Simulation summary

A neutral Pt vacancy in PtSn4 [C2/c] (30-atom cell, Sn-rich) was studied in SevenNet-0 (machine-learned potential), where its defect formation enthalpy ΔH_f equals 0.2 eV. A neutral tantalum vacancy (8-fold site) in hexagonal pentatantalum trisilicide [P63/mcm, no. 193] (32-atom cell, Ta-rich) was studied in MACE-MPA-0 (machine-learned potential), where its defect formation enthalpy ΔH_f equals 1.5 eV. Within PBE, a neutral native bromine interstitial in cesium tetrabromoaluminate [Pnma, no. 62] (24-atom cell, from the pure elements) is found to have a defect formation enthalpy ΔH_f of 0.7 eV. A neutral sulfur vacancy (site 1 of 4) in Mo3 S8 Ta1 [Pmm2, no. 25] (24-atom cell, from the pure elements) was studied in r²SCAN+rVV10, where its defect formation enthalpy ΔH_f equals 3.5 eV. Within MACE-MPA-0 (machine-learned potential), a neutral Te vacancy (site 2 of 3) in Pt3Te5Se [R3] (36-atom cell, from the pure elements) is found to have a defect formation enthalpy ΔH_f of 1.6 eV. Neutral antisite aluminum on the iridium sublattice in B2 AlIr (32-atom cell, Ir-rich) was studied in PBEsol, where its defect formation enthalpy ΔH_f equals 4.0 eV. Within LAK, a neutral tungsten vacancy in O4 Ti1 W1 [P-421m, no. 113] (24-atom cell, from the pure elements) (remark: doubtful: it includes the strain energy of another functional's geometry) is found to have a defect formation enthalpy ΔH_f of 0.5 eV. A neutral native yttrium interstitial in lanthanum yttrium oxide [P2/m, no. 10] (30-atom cell, from the pure elements) was studied in MACE-MPA-0 (machine-learned potential), where its defect formation enthalpy ΔH_f equals 3.6 eV. Within PBE+D3, a neutral lithium vacancy in Ba3 H12 Li2 Na2 Sr1 [P-4m2, no. 115] (40-atom cell, from the pure elements) (remark: doubtful: it includes the strain energy of another functional's geometry) is found to have a defect formation enthalpy ΔH_f of 3.8 eV. Neutral antisite sulfur on the tungsten sublattice (next to 6 Se) in S1 Se3 W2 [Pmn21, no. 31] (24-atom cell, from the pure elements) was studied in PET-MAD-S 1.6+D3(BJ) (machine-learned potential), where its defect formation enthalpy ΔH_f equals 4.4 eV. Within SevenNet-0 (machine-learned potential), neutral antisite selenium on the antimony sublattice in a sheet of Bi1 Sb1 Se1 Te2 (20-atom cell, from the pure elements) is found to have a defect formation enthalpy ΔH_f of 0.7 eV. Neutral antisite indium on the thallium sublattice (site 2 of 2) in In1 N2 Tl1 [P3m1, no. 156] (32-atom cell, from the pure elements) was studied in PET-OMat-S (machine-learned potential), where its defect formation enthalpy ΔH_f equals -1.7 eV. Within PBEsol, neutral antisite magnesium on the phosphorus sublattice in Mg1 P1 Pd5 [P4/mmm, no. 123] (28-atom cell, from the pure elements) is found to have a defect formation enthalpy ΔH_f of 2.7 eV. Within r2SCAN, a neutral Zn vacancy (site 2 of 2) in Zn2HfSnO6 [R3] (40-atom cell, from the pure elements) (remark: doubtful: it includes the strain energy of another functional's geometry) is found to have a defect formation enthalpy ΔH_f of 6.0 eV. Within MACE-MPA-0 (machine-learned potential), a neutral N vacancy in LiZnN [F-43m] (48-atom cell, from the pure elements) is found to have a defect formation enthalpy ΔH_f of 2.0 eV. Within PBE, a neutral selenium vacancy (site 4 of 6) in Hf1 Pt1 Se6 Sn1 [P3m1, no. 156] (36-atom cell, from the pure elements) (remark: doubtful: it includes the strain energy of another functional's geometry) is found to have a defect formation enthalpy ΔH_f of 3.5 eV. Within SevenNet-0 (machine-learned potential), neutral antisite gallium on the tantalum sublattice in C2 Ga1 Ta1 [R3m, no. 160] (28-atom cell, from the pure elements) is found to have a defect formation enthalpy ΔH_f of 2.0 eV. Within PET-MAD-S 1.6 (machine-learned potential), a neutral Te vacancy (next to 3 Sb) in ScGe2SbTe5 [P3m1] (36-atom cell, from the pure elements) (remark: doubtful: it includes the strain energy of another functional's geometry) is found to have a defect formation enthalpy ΔH_f of 1.3 eV. A neutral In-on-Ga antisite (site 2 of 2) in InGaAlAs3 [P1] (24-atom cell, from the pure elements) was studied in SevenNet-0 (machine-learned potential), where its defect formation enthalpy ΔH_f equals 0.3 eV. Neutral antisite niobium on the phosphorus sublattice in niobium phosphide [I41md, no. 109] (under +1% of biaxial strain in the (001) plane, 36-atom cell, P-rich) was studied in PBEsol, where its defect formation enthalpy ΔH_f equals 6.8 eV. Neutral boron in an interstitial position in C1 N1 Nb2 [R-3m, no. 166] (28-atom cell, from the pure elements) was studied in MACE-MPA-0 (machine-learned potential), where its defect formation enthalpy ΔH_f equals 2.8 eV. Within PBE, neutral boron in an interstitial position in fcc palladium (27-atom cell, from the pure elements) is found to have a defect formation enthalpy ΔH_f of -1.1 eV. A neutral Si vacancy (site 2 of 2) in CdZnSi2O6 [R3] (40-atom cell, from the pure elements) was studied in PBEsol (remark: doubtful), where its defect formation enthalpy ΔH_f equals 13.6 eV. Within PET-OMat-S (machine-learned potential), a neutral Ge-on-Si antisite (next to 2 Ge and 2 Si) in Ge2Si [C2/m] (36-atom cell, Si-rich) is found to have a defect formation enthalpy ΔH_f of 0.0 eV. A neutral silicon vacancy in Co1 Ge1 Ir1 Si1 [P21, no. 4] (32-atom cell, from the pure elements) was studied in r2SCAN (remark: doubtful: it includes the strain energy of another functional's geometry), where its defect formation enthalpy ΔH_f equals 0.5 eV. Within MACE-MPA-0 (machine-learned potential), a neutral lanthanum vacancy in L12 lanthanum tristannide (32-atom cell, La-rich) is found to have a defect formation enthalpy ΔH_f of 2.8 eV. A neutral zirconium vacancy (site 2 of 2) in Ge1 O8 Si1 Zr2 [C2, no. 5] (24-atom cell, from the pure elements) was studied in r2SCAN, where its defect formation enthalpy ΔH_f equals 17.5 eV. Within PBE+D3, neutral copper in an interstitial position in silicon carbide [P63mc, no. 186] (under +3.6% of biaxial strain in the (0001) plane, 32-atom cell, Si-rich) (remark: doubtful: it includes the strain energy of another functional's geometry) is found to have a defect formation enthalpy ΔH_f of 5.0 eV. Within PET-OMat-S (machine-learned potential), neutral antisite phosphorus on the gallium sublattice (next to 1 As and 3 P) in As3 Ga2 In4 P3 [Cm, no. 8] (36-atom cell, from the pure elements) is found to have a defect formation enthalpy ΔH_f of 2.1 eV. A neutral oxygen vacancy (site 1 of 8) in Al4 Mg1 O8 Zn1 [Cm, no. 8] (28-atom cell, from the pure elements) was studied in PBEsol (remark: doubtful: it includes the strain energy of another functional's geometry), where its defect formation enthalpy ΔH_f equals 6.3 eV. Within PBEsol, a neutral titanium vacancy in Hf2 N4 Ti1 Zr1 [P2/m, no. 10] (32-atom cell, from the pure elements) is found to have a defect formation enthalpy ΔH_f of 2.7 eV. Within r2SCAN, neutral oxygen in an interstitial position in As1 Na1 Zn1 [P4/nmm, no. 129] (24-atom cell, from the pure elements) is found to have a defect formation enthalpy ΔH_f of -1.5 eV.